DFT-PBEsol gives YPt$_2$CdP [P4/nmm] an E$_f$ of -0.64 eV atom⁻¹.
DFT-PBE predicts that delta1-MoN has an E$_f$ of -0.32 eV atom⁻¹. When MoN (phase not stated) is measured, the formation enthalpy is -17 kcal/mol.
PET-OMat-S (machine-learned potential) gives MnIrB2P2 [P1] (remark: doubtful: this method may have relaxed the cell to another structure than the given one) an E$_f$ of -0.09 eV atom⁻¹.
DFT-PBEsol predicts that Ba$_2$TiPbO$_6$ [P4/mmm] has an E$_f$ of -2.48 eV atom⁻¹.
TPSS predicts that cubic double perovskite MgSr2TeO6 [Fm-3m] has an E$_f$ of -2.39 eV atom⁻¹.
DFT-r2SCAN predicts that Pt2AgCu [Fm-3m] (remark: doubtful: it includes the strain energy of another functional's geometry) has an E$_f$ of 0.09 eV atom⁻¹.
BLYP gives W$_6$RhPt [P4/mmm] an E$_f$ of 0.06 eV atom⁻¹.
MACE-MPA-0+D3(BJ) (machine-learned potential) predicts that WMo$_3$S$_8$ [Imm2] has an E$_f$ of -0.98 eV atom⁻¹.
MACE-MPA-0 (machine-learned potential) gives Sr2PbHfO6 [P4/mmm] an E$_f$ of -2.63 eV atom⁻¹.
MACE-MPA-0 (machine-learned potential) predicts that LiAgCO$_3$ [P1] (P1-ordered, unlike-pair fraction 67%) (remark: doubtful: it relaxed to a cell whose proportions differ from the given one's by over 8%) has an E$_f$ of -1.46 eV atom⁻¹.
DFT-PBE predicts that Pb2GeSiO8 [P3m1] (remark: doubtful: it includes the strain energy of another functional's geometry) has an E$_f$ of -1.05 eV atom⁻¹.
DFT (LDA) predicts that AsTaO$_2$Se$_2$ [Cmmm] (remark: doubtful: it includes the strain energy of another functional's geometry) has an E$_f$ of -1.16 eV atom⁻¹.